An In atom (bonded to 5 O; 3.36 Å from the defect) at interstitial H (charge +1; as a hydroxyl; nearest metals Zn at 2.3 Å, Zn at 2.6 Å, Zn at 2.7 Å, In at 2.8 Å and In at 2.8 Å) in amorphous In-Ga-Zn oxide (In:Ga:Zn = 4:2:3) was studied in HSE06 on r2SCAN geometries (remark: such values missed their lab check, which had only other elements; a learned potential made the glass; the sign means little, as η is near 1), where its quadrupole coupling C_Q of ¹¹⁵In equals 204 MHz. Within HSE, Ru on Al's site in alpha-Al2O3 [R-3c] (net spin 1 μB at charge -2 and 2 μB at charge -3, in a metastable form at charge -2) (remark: one charge is never the lowest (negative U); such energies were too low in their lab check) is found to have a vertical photoionization energy (electron release from charge -3) of 2.68 eV and a vertical emission energy if radiative (hole capture at charge -3) of 5.43 eV. Mn_i in t-zirconia was studied in DD-RSH-CAM (remark: a lower state may be missing; less sure for a partly filled d or f shell; an unsure finite-size correction; the carriers may be the host's own; a charge may not be stable; this method missed its lab check), where its transition level above valence band (+7/+6) equals 0.91 eV and its transition level below conduction band (+7/+6) equals 5.76 eV. An In atom (bonded to 6 O; to 5 O without the defect; 2.90 Å from the defect) at interstitial H (charge -1; as a hydroxyl; nearest metals Zn at 2.4 Å, Ga at 2.9 Å, In at 2.9 Å, In at 2.9 Å and In at 3.0 Å) in non-crystalline In–Ga–Zn oxide with [In]:[Ga]:[Zn] = 2:1:1 was studied in r²SCAN (remark: such values missed their lab check, which had only other elements; a learned potential made the glass; it may ionize in a larger cell; metals trap two of the electrons, and in HSE06 such forms are almost never as stable as charge +1), where its quadrupole coupling C_Q of ¹¹⁵In equals -307 MHz and its field-gradient asymmetry η equals 0.10. Within CCSD(T)//ωB97X-D3(BJ), the gas-phase ion-pair formation e⁻ + InMe(NH2)2 → In(NH2)2⁺ + CH3⁻ + e⁻ (remark: not checked against measurements) is found to have a thermochemical threshold energy at 0 K of 9.39 eV. N on Si's site next to Sn on Si's site in diamond cubic Si [Fd-3m] (in its lowest form at each charge) was studied in HSE, where its change in formation energy at a hydrostatic volume change of -1.5% (charge 0) equals -117 meV, its change in formation energy at a hydrostatic volume change of +1.5% (charge 0) equals 106 meV, its change in formation energy at -2% biaxial strain in the (001) plane in the most favourable orientation (charge 0) equals -240 meV, its change in formation energy at +2% biaxial strain in the (001) plane in the most favourable orientation (charge 0) equals 145 meV, its change in formation energy at -1% strain under uniaxial stress along [110] in the most favourable orientation (charge 0) equals -87 meV and its change in formation energy at +1% strain under uniaxial stress along [110] in the most favourable orientation (charge 0) equals -5 meV. Within DFT-LDA, a parallel bilayer of MoSe2 in AbA BcB stacking (sites lettered from the bottom, anions in capitals, in an applied vertical field D/ε0, positive upward, atoms held fixed) (remark: not checked against measurements) is found to have a calculated band gap at -2 V/nm of 1.115 eV, a calculated band gap at -1 V/nm of 1.116 eV, a calculated band gap at -0.4 V/nm of 1.114 eV, a calculated band gap at 0 V/nm of 1.111 eV, a calculated band gap at 0.4 V/nm of 1.106 eV and a calculated band gap at 1 V/nm of 1.098 eV. an O vacancy in a stack of amorphous HfO2 between TiN(001) electrodes (7.2 Å from the electrode's outer plane at interface 2, in the amorphous HfO2, at a site bonded to 3 Hf, 8.6×10¹³ per cm²) was studied in HSE (remark: one site in one model; only metastable here; another charge is nearly as low), where its charge state at the electrode's Fermi level equals 0.00 e, its number of Bader electrons that the electrode gains from the defect equals 0.05 and its shortest distance across the vacancy, Hf-Hf equals 3.09 Å.